| Compound | Symmetry | System | Functional | Formation energy [eV] |
|---|---|---|---|---|
| Pt3V2 | I4/mmm, No. 139 | neutral carbon at an interstitial site, Pt-rich case, periodic cell with 25 atoms | PET-OMat-S (machine-learned potential) | 0.83 |